First-principles data

gallium monoiodide in Cmcm
functional: r2SCAN+rVV10
lowest Γ-point optical vibrational wavenumber: 15 cm-1
max. Gamma-point phonon frequency (incl. LO/TO splitting): 130 cm-1
mean polar phonon frequency: 30 cm-1

MoW2Rb6O12 in C2/m
functional: r2SCAN
lowest Γ-point optical vibrational wavenumber: 13 cm-1
max. Gamma-point phonon frequency (incl. LO/TO splitting): 938 cm-1

Bi2CsClF6 in Pnnm
functional: r2SCAN+rVV10
lowest Γ-point optical vibrational wavenumber: 19 cm-1
max. Gamma-point phonon frequency (incl. LO/TO splitting): 485 cm-1
mean polar phonon frequency: 99 cm-1

SbAsO4 in P21/m
functional: r2SCAN+D4
lowest Γ-point optical vibrational wavenumber: 40 cm-1
max. Gamma-point phonon frequency (incl. LO/TO splitting): 946 cm-1
lowest principal static relative permittivity: 6.04

Li2Pt in P6/mmm
functional: r2SCAN
lowest Γ-point optical vibrational wavenumber: -62 cm-1
highest Γ-point phonon frequency without LO–TO splitting: 498 cm-1

ilmenite-type zinc metasilicate
functional: r2SCAN+rVV10
lowest Γ-point optical vibrational wavenumber: 152 cm-1
max. Gamma-point phonon frequency (incl. LO/TO splitting): 923 cm-1

MgI3(SCN) in Pmn21
functional: r2SCAN+rVV10
lowest Γ-point optical vibrational wavenumber: 12 cm-1
max. Gamma-point phonon frequency (incl. LO/TO splitting): 2238 cm-1

hafnium nitride bromide in Pmmn
functional: r2SCAN+D4
lowest Γ-point optical vibrational wavenumber: 56 cm-1
max. Gamma-point phonon frequency (incl. LO/TO splitting): 698 cm-1

KGaSe2 in I4/mcm
functional: r2SCAN+rVV10
lowest Γ-point optical vibrational wavenumber: 84 cm-1
max. Gamma-point phonon frequency (incl. LO/TO splitting): 279 cm-1

CuKP in P-6m2
functional: r2SCAN
lowest Γ-point optical vibrational wavenumber: 105 cm-1
highest Γ-point phonon frequency without LO–TO splitting: 340 cm-1

Rb2I6BrCl in P1
functional: r2SCAN+rVV10
lowest Γ-point optical vibrational wavenumber: 19 cm-1
max. Gamma-point phonon frequency (incl. LO/TO splitting): 187 cm-1

barium hafnium sulfide in I4/mcm
functional: r2SCAN+rVV10
lowest Γ-point optical vibrational wavenumber: 42 cm-1
max. Gamma-point phonon frequency (incl. LO/TO splitting): 447 cm-1
mean polar phonon frequency: 79 cm-1

indium(I) iodide in Cmcm
functional: r2SCAN+rVV10
lowest Γ-point optical vibrational wavenumber: 20 cm-1
max. Gamma-point phonon frequency (incl. LO/TO splitting): 110 cm-1
mean polar phonon frequency: 44 cm-1

thorium nitride iodide in P4/nmm
functional: r2SCAN+rVV10
lowest Γ-point optical vibrational wavenumber: 63 cm-1
max. Gamma-point phonon frequency (incl. LO/TO splitting): 619 cm-1
lowest principal static relative permittivity: 6.91

Ga2BiSe4 in P4/nnc
functional: r2SCAN+rVV10
lowest Γ-point optical vibrational wavenumber: 31 cm-1
max. Gamma-point phonon frequency (incl. LO/TO splitting): 296 cm-1
mean polar phonon frequency: 91 cm-1

sodium hexafluoroaluminate in P-31c
functional: r2SCAN+rVV10
lowest Γ-point optical vibrational wavenumber: 78 cm-1
max. Gamma-point phonon frequency (incl. LO/TO splitting): 684 cm-1

Al2Be3Na2F14 in P-1
functional: r2SCAN+rVV10
lowest Γ-point optical vibrational wavenumber: -51 cm-1
max. Gamma-point phonon frequency (incl. LO/TO splitting): 955 cm-1

BiAgLu2Te2 in P-3m1
functional: r2SCAN+rVV10
lowest Γ-point optical vibrational wavenumber: 43 cm-1
highest vibrational frequency: 152 cm-1

sulvanite Cu3VS4 in P-43m
functional: r2SCAN+rVV10
lowest Γ-point optical vibrational wavenumber: 92 cm-1
max. Gamma-point phonon frequency (incl. LO/TO splitting): 459 cm-1

Pd2TeCl2 in C2/c
functional: r2SCAN+rVV10
lowest Γ-point optical vibrational wavenumber: 49 cm-1
max. Gamma-point phonon frequency (incl. LO/TO splitting): 325 cm-1

RbAu3Se2 in P-3m1
functional: r2SCAN+rVV10
lowest Γ-point optical vibrational wavenumber: 41 cm-1
max. Gamma-point phonon frequency (incl. LO/TO splitting): 248 cm-1

orthorhombic thallium iodide
functional: r2SCAN+rVV10
lowest Γ-point optical vibrational wavenumber: 24 cm-1
max. Gamma-point phonon frequency (incl. LO/TO splitting): 95 cm-1

NbS2ICl in C2/m
functional: r2SCAN+rVV10
lowest Γ-point optical vibrational wavenumber: -79 cm-1
max. Gamma-point phonon frequency (incl. LO/TO splitting): 601 cm-1

NaCaLaN2 in P3m1
functional: r2SCAN+rVV10
lowest Γ-point optical vibrational wavenumber: 85 cm-1
max. Gamma-point phonon frequency (incl. LO/TO splitting): 519 cm-1
mean polar phonon frequency: 105 cm-1

RbB2F7 in Cm
functional: r2SCAN+rVV10
lowest Γ-point optical vibrational wavenumber: -25 cm-1
max. Gamma-point phonon frequency (incl. LO/TO splitting): 1318 cm-1

Li2Si6O13 in P-1
functional: r2SCAN+rVV10
lowest Γ-point optical vibrational wavenumber: 41 cm-1
max. Gamma-point phonon frequency (incl. LO/TO splitting): 1229 cm-1

Be2B3P7O24 in P-4
functional: r2SCAN+rVV10
lowest Γ-point optical vibrational wavenumber: 90 cm-1
max. Gamma-point phonon frequency (incl. LO/TO splitting): 1342 cm-1

TlKGe in P4_2/mmc
functional: r2SCAN+rVV10
lowest Γ-point optical vibrational wavenumber: 16 cm-1
highest Γ-point phonon frequency without LO–TO splitting: 142 cm-1

HfSeS in P3m1
functional: r2SCAN+rVV10
lowest Γ-point optical vibrational wavenumber: 116 cm-1
max. Gamma-point phonon frequency (incl. LO/TO splitting): 316 cm-1
mean polar phonon frequency: 122 cm-1

MoSb2O6 in Pc
functional: r2SCAN+rVV10
lowest Γ-point optical vibrational wavenumber: 54 cm-1
max. Gamma-point phonon frequency (incl. LO/TO splitting): 957 cm-1

BaSiSe3 in Cmc2_1
functional: r2SCAN+rVV10
lowest Γ-point optical vibrational wavenumber: 3 cm-1
highest Γ-point phonon frequency without LO–TO splitting: 466 cm-1

silica in P2_1
functional: r2SCAN+rVV10
lowest Γ-point optical vibrational wavenumber: 39 cm-1
max. Gamma-point phonon frequency (incl. LO/TO splitting): 1235 cm-1